At the PBEsol ΔSCF on r2SCAN+rVV10 geometries level, a surface Y atom (bonded to 5 O, and to O of the adsorbate; 1.0 Å below the adsorbate-free surface's top heavy atom; one of 3 alike) beside reacted acetic acid (split into C2H3O2 (on Y) and H (on O)) on clean (111) facet of bixbyite-structured Y2O3 (adsorbed at a surface density of 0.52 × 10¹⁴ per cm²) (remark: its lab check passed, but had no case like this; other products may be lower; less sure for a transition metal in a compound) shows a XPS chemical shift of Y 3d5/2 from the substrate component of 0.27 eV.